Crystal; Symmetry; Case; Method; Remark; Result
exchange reaction RhCl(PF3)2(g) + Zn(C2H5)2(g) → Rh(C2H5)(PF3)2(g) + Zn(C2H5)Cl(g); -; -; transition-state theory with Eckart tunneling on ωB97M-V//ωB97X-D3(BJ); "not checked against measurements; overstated, as the saddle lies below the reactants"; "log10(k∞/cm³ molecule⁻¹ s⁻¹) at 100 °C -9.6; log10(k∞/cm³ molecule⁻¹ s⁻¹) at 200 °C -9.8; log10(k∞/cm³ molecule⁻¹ s⁻¹) at 300 °C -10.7; log10(k∞/cm³ molecule⁻¹ s⁻¹) at 400 °C -11.6"
bare CoSi2(111), ending in a Si-Co-Si trilayer; -; "reaction BuSH → C4H8* + HS* + H* (in which further bonds part too; BuSH = butanethiol), 1.10 nm² cell"; rev-vdW-DF2//r²SCAN+rVV10; "r2SCAN+rVV10 missed its lab check on barriers; a structure isn't fully relaxed"; "Ea from the adsorbed state 1.06 eV; transition-state level, with the zero of energy at the separated reactants -0.06 eV"
bulk NiF2; P42/mnm; etch reaction NiF2(s) + HCl(g) → NiFCl(g) + HF(g); ωB97M-V//r²SCAN+rVV10; only r2SCAN+rVV10 has a lab check's verdict; energy change of the overall reaction per etched atom 2.95 eV
AlN; -; Ba_Al, charge -1; r2SCAN; -; "Ba–N interatomic distance (3 closest N neighbours) 2.39 Å; radial force constant kr between Ba and each of its 3 nearest N neighbours 8.2 eV/Å²; interatomic distance r(Ba–N) to the 4th closest N atom 2.48 Å; k_stretch(Ba–N) for the 4th nearest N 6.5 eV/Å²"
aqueous [PbCl(H2O)3]⁺; -; distorted seesaw, singlet; B3LYP-D4/C-PCM with no outer waters; -; "interatomic distance between bonded lead and chlorine atoms 2.640 Å; distance from Pb to the nearest coordinated water oxygen 2.508 Å; longest Pb–OH2 bond length 2.623 Å"
(2×1)-reconstructed Si(100) with one H on every dimer atom after H→Br exchange of 1.7 per nm²; -; removal of one surface atom as SiBr(g), 1.18 nm² cell; HSE06//r²SCAN+rVV10; "not checked against measurements; an upper bound"; E_rem, lowest value among the sites found, any ligands sourced from the surface 6.19 eV
bare Mo(110) vs. a-SiO2 (4.1 OH/nm²); -; "initial uptake of triethylaluminium after the inhibitor (dimethylamino)trimethylsilane (100 Pa; a layer with a one-molecule gap in each cell wherever it stays), precursor at 10 Pa"; transition-state theory on r²SCAN+rVV10 (no better than guessing on published processes); "this method missed its lab check on sticking probabilities; first steps on ideal surfaces, not a film's selectivity; one patch of a glass that a learned potential made; the slab has a lower form; this approach missed its lab check on selectivity; uptake on Mo(110) may be too high; uptake on SiO2 may be too high"; "log10 of the uptake rate ratio of Mo(110) to SiO2 at 150 °C 1.7; log10 of the uptake rate ratio of Mo(110) to SiO2 at 250 °C 2.6"
gas-phase dissociative ionization e⁻ + StBu → (CH3)2CS⁺ + CH3 + 2 e⁻; -; parent molecule: tert-butanethiyl radical; CCSD(T)//ωB97X-D3(BJ); not checked against measurements; thermodynamic energy threshold E_thr at 0 K 9.93 eV